Simulation summary

Q: What does PBEsol give for Mn<sub>8</sub>CN (#225) (remark: doubtful)?
A: The density of states within about 0.4 eV of the Fermi energy is 0.927 states/eV per atom, the spin polarisation of the electronic states near the Fermi level is 47.70 %, the highest spin magnetic moment among all atomic sites is 3.098 Bohr magnetons and the mixing enthalpy with respect to Pm-3m Mn<sub>4</sub>N and Pm-3m Mn<sub>4</sub>C is 0.471 meV/atom.

Task: estimate the PBEsol result for AgCdInSe<sub>3</sub> (010) (#8) (film thickness 10.7 Å).
Answer: E<sub>vac</sub> − E<sub>CBM</sub> 4.57 eV

Task: estimate the HSE06 result for the (11-20) surface of Ga3B2P3Sb2 (R3m) (5.6 Å film).
Answer: ionization energy 5.22 eV

Q: What does PBEsol give for MgCu<sub>2</sub>SiSe<sub>4</sub> (100) (#121) (film thickness 5.7 Å) (remark: doubtful: the cells may differ in a second way, such as a distortion that only some of them made, so their differences needn't come from the stated change)?
A: The E<sub>vac</sub> − E<sub>CBM</sub> is 3.11 eV.

Q: What does r2SCAN give for CoPtNi<sub>2</sub> (100) (#119) (film thickness 9.0 Å) (remark: doubtful)?
A: The density of states within about 0.2 eV of the Fermi energy is 0.892 states/eV per atom.

Q: What does r2SCAN give for neutral V<sub>Cu</sub> in Ag<sub>2</sub>CuPO<sub>4</sub> (#1) (calculated in a cell of 32 atoms)?
A: The avg. 1NN radial relaxation around the defect (+ outward, − inward) is 0.110 Å and the largest displacement of a host atom is 0.305 Å.

Task: estimate the LDA result for MgY<sub>2</sub>Sc (110) (#123) (film thickness 12.4 Å).
Answer: workfunction 3.25 eV

Q: What does r2SCAN give for Hf<sub>Zr</sub> in Zr<sub>2</sub>Zn<sub>3</sub>Al<sub>3</sub> (#47) (1 out of 8)?
A: The substitution energy is 0.36 eV.